- RbCdInI4Br2 (C2), +0.75% biaxial strain in the (001) plane: DFT-r2SCAN volume per atom 43 A^3/atom
- monoclinic BrClGe (C2/m), under 2 GPa pressure: rev-vdW-DF2 effective mass of electrons 0.41 m₀
- monoclinic Al<sub>3</sub>Co<sub>2</sub>Ni<sub>3</sub> (Pm): PET-OMat-S (machine-learned potential) volume per atom 12 A^3/atom
- Ti2NbSn (P42/mmc): DFT-HSE06 (remark: doubtful: it includes the strain energy of another functional's geometry) heat of formation -0.3 eV/atom
- tetragonal ordered CoNiGe<sub>0.5</sub>Si<sub>0.5</sub> (P4mm), with the lattice vectors of Pt<sub>2</sub>Ni<sub>2</sub>GeSi: PBEsol+DMFT maximum dynamically screened moment of a d shell in the paramagnetic state 0.672 μ_B, instantaneous d-shell moment (maximum over sites) 1.516 μ_B, m*/m<sub>band</sub> 1.958
- tetragonal AgAl<sub>3</sub>As<sub>2</sub>Se<sub>2</sub> (P-4m2): DFT-HSE06 volume per atom 24 A^3/atom
- triclinic Ba<sub>2</sub>Co<sub>3</sub>LaO<sub>7</sub> (P1): PBE+U largest local magnetic moment (spin contribution) 2.560 μ_B
- tetragonal Ba<sub>2</sub>BiInO<sub>6</sub> (P4/mmm), 33% unlike-species pairs, P4/mmm ordering: PET-OMat-S+D3(BJ) (machine-learned potential) volume per atom 16 A^3/atom
- trigonal AlFe<sub>2</sub> (P-3m1): DFT-r2SCAN bulk modulus 155 GPa
- Mg2SSe (I-42d): vdW-DF2 calculated bandgap energy 2.7 eV
- tetragonal Al<sub>4</sub>C<sub>5</sub>Nb (I4/m): DFT-PBEsol volume per atom 10 A^3/atom
- orthorhombic ordered Mg<sub>0.5</sub>Cd<sub>0.5</sub>Cu<sub>2</sub>O<sub>3</sub> (Pmm2): PBEsol+U DOS within ~0.4 eV of E<sub>F</sub> 0.319 states/eV per atom